When Mo_Cu in delafossite LaCuO2 (1 out of 8) is calculated with HISS (remark: doubtful: differences from other cells or methods may come from unequal k-meshes, smearings or other settings), the largest spin moment on one atom is 2.554 μB.
We ran r²SCAN on KGdS2 (potassium gadolinium sulfide) (R-3m) and found that its largest spin moment on one atom is 7.003 μB.
When the (11-20) facet of SrCoSeO6 (P312) (4.9 Å thick film) is calculated with HSE06, the largest spin moment on one atom is 2.008 μB.
When a (10-10)-oriented slab of MgCd2S3 (magnesium cadmium sulfide) (thickness ≈ 10 Å, indexed as {211} in the underlying cubic cell, Mn substituted for the outermost Cd) is calculated with r²SCAN, the largest spin moment on one atom is 4.297 μB.
We ran HISS on the (010) surface of BaCuCrTe3 (P21/m) (8.4 Å film) and found that its largest spin moment on one atom is 3.661 μB.
We ran rVV10 on a neutral H interstitial in RbVOBr4 (C2) (28-atom cell) (remark: doubtful: differences from other cells or methods may come from unequal k-meshes, smearings or other settings) and found that its largest spin moment on one atom is 0.674 μB.
When the (001) facet of europium orthochromite (EuCrO3) (8.0 Å thick film) is calculated with HSE06 (remark: not the ground state), the largest spin moment on one atom is 6.101 μB.
We ran optPBE-vdW on CaNi4O8 (calcium nickel oxide) (R-3m) (remark: doubtful: the moment doesn't fit the electron count, so bands are partly filled on this k-mesh) and found that its largest spin moment on one atom is 1.336 μB.